Calculated properties

With DD-r2SCANH, we obtain for Cs2 Cu1 F6 Rh1 in Fm-3m, No. 225 an onset of strong absorption (10 per μm) of 3.090 eV, a reflectance at 589 nm of 15.83 %, a refractive index at 589 nm of 2.322, an extinction coefficient at 589 nm of 0.000, a refractive index at 193 nm of 1.550 and an extinction coefficient at 193 nm of 0.025.
With MEAM (force field), we obtain for Al5 Ni4 Ti1 in P4/mmm, No. 123 (biaxial ε∥ = -1%, (001) plane) (remark: doubtful: it relaxed to a cell whose proportions differ from the given one's by over 8%) a volume of 12.9 Å³ per atom.
With PBEsol, we obtain for AuPbBi in P3m1 a density of states within about 0.2 eV of the Fermi level of 0.458 states/eV per atom and a mean Fermi velocity of 9.451 10⁵ m/s.
With PBEsol, we obtain for Ag1 Cd2 In1 S4 in I-42m, No. 121 an elastic Debye temperature of 214.2 K.
Calculations on Pt1 Sn1 Te6 Ti1 in Cm, No. 8 ((010) in-plane biaxial strain of -3.6%, no out-of-plane cell relaxation) with r2SCAN+rVV10 yield a density of states within about 0.2 eV of the Fermi level of 0.183 states/eV per atom, an energy relative to the unstrained cell of 18.55 meV/atom and a mean in-plane stress, positive in tension of -3.049 GPa.
With LDA, we obtain for PdAuSn2 in P-3m1 (at 2 GPa) a density of states within about 0.2 eV of the Fermi level of 0.330 states/eV per atom and a mean Fermi velocity of 9.827 10⁵ m/s.
With optB88-vdW, we obtain for rocksalt zinc oxide a highest zone-centre vibration of the computed cell of 482.6 cm⁻¹.
With HSE06, we obtain for Bi2 S2 Sb1 in C2/m, No. 12 (with the lattice vectors of Bi2AsS2) a calculated band gap of 0.36 eV.
With PBEsol+D3(BJ), we obtain for H2 I1 La1 in R-3m, No. 166 a mean electron mass of 1.53 electron masses.
With PBEsol, we obtain for Ca1 Se2 Y1 in P63/mmc, No. 194 a transverse speed of sound in a polycrystal of 2.754 km/s and an elastic Debye temperature of 315.3 K.
With B1WC, we obtain for NaCd2InS4 in Pmm2 an onset of strong absorption (10 per μm) of 3.152 eV, a reflectance at 589 nm of 17.33 %, a refractive index at 589 nm of 2.425, an extinction coefficient at 589 nm of 0.060, a refractive index at 193 nm of 2.403 and an extinction coefficient at 193 nm of 1.272.
Calculations on SrCa3Ru2Ga2 in Cm (+1.12% shear strain between [010] and [100]) with SG4 yield a density of states within about 0.4 eV of the Fermi level of 0.682 states/eV per atom.
With r2SCAN, we obtain for Ti3Sn in Pm-3m (on the lattice of Sc3Sn) an elastic Debye temperature of 306.6 K.
Calculations on Ca1 F6 In1 V1 in P312, No. 149 (+2% [0001] uniaxial strain) with BLYP yield a density of states within about 0.2 eV of the Fermi level of 0.916 states/eV per atom, a spin polarisation near the Fermi level of 100 % and a largest spin moment on one atom of 1.829 μB.
With PET-MAD-S 1.6 (machine-learned potential), we obtain for Bi3 Cu2 Ge2 P1 in C2, No. 5 an energy of formation of 0.17 eV per atom.
Calculations on Mo3 S1 Se5 in Cm, No. 8 (biaxial ε∥ = -0.75%, (001) plane) with HSE06+D3(BJ) yield a calculated smallest direct gap of 1.961 eV.
Calculations on Cr3Ru in Cmcm with r2SCAN (remark: doubtful: it includes the strain energy of another functional's geometry) yield an energy of formation of 0.18 eV per atom.
With SG4, we obtain for Xe in P63/mmc (at 2 GPa) a mean electron mass of 0.34 electron masses.
Calculations on osmium tetrachloride in Cmmm, No. 65 with BEEF-vdW yield a volume of 26.6 Å³ per atom.
Calculations on carbon diselenide in P42/mnm, No. 136 (3 GPa, relaxed from the P41212 structure) with DD-RSH-CAM yield a calculated band gap of 2.46 eV.
With LDA, we obtain for Ti5Nb4Ir in P4/mmm (remark: doubtful: it includes the strain energy of another functional's geometry) an energy of formation of -0.16 eV per atom.
With AM05, we obtain for Ga2 P1 Sb1 in P3m1, No. 156 a calculated band gap of 0.00 eV.
With LDA, we obtain for Cu1 Ga2 In1 O4 in P-6m2, No. 187 an energy of formation of -1.61 eV per atom.
With PBEsol, we obtain for Ga4 Mn1 in Im-3m, No. 229 ((110) in-plane biaxial strain of +2%, no out-of-plane cell relaxation) (remark: not the ground state) a net moment of 0.12 μB per atom.